Computed values

Within rev-vdW-DF2, the dissociation of adsorbed SiHCl3 into adsorbed SiCl3 and H on Cl-covered, Si-terminated tetragonal MoSi2(112) (8.1 Cl nm⁻²) (1.24 nm² cell) (remark: the layer has a lower arrangement that the search missed; the surface itself rearranges; the layer rearranges into a higher form than its reference, and a lower one may exist; may include a further rebuilding of the surface) is found to have a silicon-hydrogen distance in the activated complex (bond being broken) of 1.77 Å, a ν‡ (magnitude of the imaginary frequency, fixed slab) of 614 cm^-1, a q_Bader(ads) at the TS of -0.26 e and a zero-point energy contribution to the forward activation barrier of -0.09 eV.

Within rev-vdW-DF2, the reaction Si2H6* + F* → SiH3SiH2* + HF* on Si-terminated IrSi(011) (axes b < a < c) precovered with 5.1 F per nm² (1.57 nm² cell) (remark: the barrier may be too high, as the path starts above the reactants' lowest state; the saddle has no imaginary mode on a rigid slab; DFT didn't follow the whole path) is found to have a silicon-hydrogen distance in the activated complex (bond being broken) of 1.60 Å, a H···F distance in the TS geometry (bond making) of 2.58 Å, a q_Bader(ads) at the TS of -0.28 e and a zero-point energy contribution to the forward activation barrier of -0.01 eV.

SiH3CH3* → SiH2CH3* + H* on the Ni-terminated (100) surface of δ-Ni2Si (b < a < c setting) with 2.9 CH2CHCH2/nm² preadsorbed (1.05 nm² cell) was studied in rev-vdW-DF2 (remark: the layer rearranges into a higher form than its reference, and a lower one may exist), where its silicon-hydrogen distance in the activated complex (bond being broken) equals 2.10 Å, its ν‡ (magnitude of the imaginary frequency, fixed slab) equals 109 cm^-1, its q_Bader(ads) at the TS equals -0.06 e and its zero-point energy contribution to the forward activation barrier equals -0.04 eV.

Within rev-vdW-DF2, cleavage of SiH4* into SiH3* + H* on a CoSi2(111) slab terminated by Si and pre-covered by 1.8 PF3 per nm² (1.12 nm² cell) is found to have a silicon-hydrogen distance in the activated complex (bond being broken) of 1.54 Å, a ν‡ (magnitude of the imaginary frequency, fixed slab) of 145 cm^-1, a q_Bader(ads) at the TS of 0.03 e and a zero-point energy contribution to the forward activation barrier of -0.04 eV.